First-principles data

Compound & Space group & System & Theory & Remark & Result \\
\hline
V$_8$W(101) surface & #139 & 11.3 Å thick film & r2SCAN+D3(BJ) & - & D(E) averaged from about 0.2 eV below to about 0.2 eV above E$_F$ 1.226 states/eV per atom \\
RuRh2Pt6 & C2/m & (010) surface, 5.8 Å film & r2SCAN+SOC & - & D(E) averaged from about 0.2 eV below to about 0.2 eV above E$_F$ 1.559 states/eV per atom \\
YScSb$_2$(10$\bar{1}$0) surface & #164 & 14.5 Å thick film & r2SCAN meta-GGA & - & D(E) averaged from about 0.2 eV below to about 0.2 eV above E$_F$ 0.120 states/eV per atom \\
ScZrGe & #129 & - & rev-vdW-DF2 & - & D(E) averaged from about 0.2 eV below to about 0.2 eV above E$_F$ 0.760 states/eV per atom \\
Ni$_2$CuIn & #139 & - & LDA (VWN) & - & D(E) averaged from about 0.2 eV below to about 0.2 eV above E$_F$ 0.365 states/eV per atom; avg. Fermi velocity v$_F$ 6.647 10⁵ m/s \\
RhAl$_3$ & #194 & - & rev-vdW-DF2 & - & D(E) averaged from about 0.2 eV below to about 0.2 eV above E$_F$ 0.208 states/eV per atom \\
CsVSSe$_2$ & #2 & - & DFT-LDA & - & D(E) averaged from about 0.2 eV below to about 0.2 eV above E$_F$ 0.342 states/eV per atom; spin polarisation in the vicinity of the Fermi level -27.99 %; max. atomic spin moment m$_s$ 0.865 μ_B \\
delta′-Ti2N & I41/amd & (101) surface, 7.4 Å film & r2SCAN meta-GGA & - & D(E) averaged from about 0.2 eV below to about 0.2 eV above E$_F$ 0.819 states/eV per atom \\
ZrPtGe(11$\bar{2}$0) surface & #186 & 4.3 Å thick film & r2SCAN meta-GGA & - & D(E) averaged from about 0.2 eV below to about 0.2 eV above E$_F$ 0.416 states/eV per atom \\
Sc$_4$Ru$_3$Ga & #166 & - & HSE06 hybrid DFT & - & D(E) averaged from about 0.2 eV below to about 0.2 eV above E$_F$ 0.444 states/eV per atom \\
CaBi & #123 & - & WC & - & D(E) averaged from about 0.2 eV below to about 0.2 eV above E$_F$ 0.404 states/eV per atom; avg. Fermi velocity v$_F$ 10.11 10⁵ m/s \\
TiTaGe & I4/mmm & - & MGGAC & - & D(E) averaged from about 0.2 eV below to about 0.2 eV above E$_F$ 0.495 states/eV per atom \\
Ti$_2$Cr$_2$C$_3$ & #12 & - & HSE06 hybrid DFT & - & D(E) averaged from about 0.2 eV below to about 0.2 eV above E$_F$ 0.486 states/eV per atom \\
Ta$_2$RuCoSi$_2$(11$\bar{2}$0) surface & #166 & 7.8 Å thick film & DFT (PBEsol) & - & D(E) averaged from about 0.2 eV below to about 0.2 eV above E$_F$ 0.778 states/eV per atom \\
Nb$_5$Cr & #65 & - & mBEEF & - & D(E) averaged from about 0.2 eV below to about 0.2 eV above E$_F$ 1.226 states/eV per atom \\
BaAg$_2$Ge$_2$ & - & (100)-oriented film, around 9 Å in thickness & HSE06 hybrid DFT & doubtful & D(E) averaged from about 0.2 eV below to about 0.2 eV above E$_F$ 0.369 states/eV per atom \\
TiBi$_2$(010) surface & #70 & 7.6 Å thick film & HISS & - & D(E) averaged from about 0.2 eV below to about 0.2 eV above E$_F$ 0.513 states/eV per atom \\
PtNi$_3$Cu$_2$Al$_4$ & #156 & - & vdW-DF3-opt2 & - & D(E) averaged from about 0.2 eV below to about 0.2 eV above E$_F$ 0.506 states/eV per atom \\
Mg$_2$RuIn(0001) surface & #194 & 16.7 Å thick film & rev-vdW-DF2 & - & D(E) averaged from about 0.2 eV below to about 0.2 eV above E$_F$ 0.589 states/eV per atom \\
La$_2$PdIn$_2$(010) surface & #12 & 4.0 Å thick film & DFT (PBEsol) & - & D(E) averaged from about 0.2 eV below to about 0.2 eV above E$_F$ 1.083 states/eV per atom \\
Ge$_3$Te$_4$ & - & (001)-oriented film, roughly 12 Å in thickness, outermost Te sites occupied by S & OFR2 & doubtful & D(E) averaged from about 0.2 eV below to about 0.2 eV above E$_F$ 0.355 states/eV per atom \\
WPt3Cu2 & P4/mmm & (110) surface, 5.9 Å film & DFT-LDA & - & D(E) averaged from about 0.2 eV below to about 0.2 eV above E$_F$ 0.732 states/eV per atom \\
Pd$_5$AgZn$_4$(110) surface & #123 & 8.2 Å thick film & DFT (PBEsol) & doubtful & D(E) averaged from about 0.2 eV below to about 0.2 eV above E$_F$ 0.309 states/eV per atom \\
Sc$_5$RhAu$_4$ & #123 & - & HSE12s & - & D(E) averaged from about 0.2 eV below to about 0.2 eV above E$_F$ 0.500 states/eV per atom \\